Computed values

Hf2Sn3S10 (C2/m) by MS-PBEl → hole mass (harmonic mean over directions) 0.811 m_e